Simulation summary

formula & symmetry & system & theory & calculated energy gap [eV] \\
\hline
BaLi$_{2}$Te$_{2}$ & Pnma & - & DFT-HSE06 & 2.4 \\
Cl$_{7}$H$_{9}$P$_{2}$ & P1 & - & r²SCAN+D4 & 5.4 \\
Br$_{4}$Cs$_{2}$Zn & Pnma & - & HSE06 with spin-orbit coupling & 5.1 \\
F$_{7}$LuSi & P2$_{1}$ & - & DFT-HSE06 & 10.1 \\
BrF$_{2}$Lu & Pmmn & - & HSE06+D3 & 5.6 \\
F$_{6}$Fe$_{2}$Na & P1 & - & r²SCAN+U & 1.1 \\
BH$_{4}$Li & P31c & - & DFT-r2SCAN & 6.8 \\
CsScMo2O8 & P-3m1 & - & DFT-HSE06 & 5.3 \\
B$_{4}$Co$_{6}$LuSc & P6/mmm & - & DFT-r2SCAN & 0.0 \\
CsF$_{6}$P & Pa-3 & - & DD-r²SCANH with spin-orbit coupling & 14.6 \\
BF$_{4}$IMg & Cm & - & DFT-r2SCAN & 4.5 \\
MgPPt$_{5}$ & P4/mmm & - & DFT-r2SCAN & 0.0 \\
Br$_{2}$Cs$_{3}$Na & P-3m1 & - & r²SCAN+rVV10 & 0.0 \\
IIrTe$_{2}$ & Pca2$_{1}$ & - & DFT-HSE06 & 1.4 \\
GeLi$_{2}$Mn & F-43m & - & DFT-r2SCAN & 0.4 \\
Ga$_{2}$MgTe$_{4}$ & R-3m & - & HSE06 with spin-orbit coupling & 0.3 \\
MgO$_{2}$V & C2/m & - & PBE+D3 & 0.5 \\
Au$_{3}$Na$_{2}$Sn & P6$_{3}$/mmc & spin-unpolarized & DFT-r2SCAN & 0.0 \\
AcNbO4 & I41/a & - & r²SCAN+rVV10 & 5.0 \\
I$_{6}$InLiRb$_{2}$ & R-3 & - & DFT-HSE06 & 2.0 \\
B$_{2}$CoFe$_{3}$ & Fmm2 & - & DFT-r2SCAN & 0.0 \\
Cs$_{2}$MnTe$_{2}$ & Ibam & - & DFT-HSE06 & 3.2 \\
CdO$_{5}$SbTl$_{3}$ & P-1 & - & DFT-HSE06 & 2.3 \\
Y2Ru2O7 & Fd-3m & - & DFT-r2SCAN & 0.1 \\
Au$_{3}$Cs$_{3}$PSb & R3m & - & DFT-HSE06 & 1.8 \\
BrClPd & P-1 & - & DFT-r2SCAN & 0.8 \\
Cs$_{3}$I$_{9}$Sn$_{2}$ & R3m & - & DFT-HSE06 & 0.0 \\
HfS$_{6}$Ti$_{2}$ & P-31m & - & DFT-HSE06 & 1.1 \\
Mg$_{4}$N$_{2}$Se & R-3m & - & r²SCANh & 1.6 \\
CsLa2Br4Cl & I4/mcm & - & DFT-HSE06 & 0.8 \\
CsF$_{2}$HO$_{2}$Tc & Pnma & - & DFT-HSE06 & 2.8 \\
Cs2Ni3S4 & Fmmm & - & DFT-HSE06 & 2.4 \\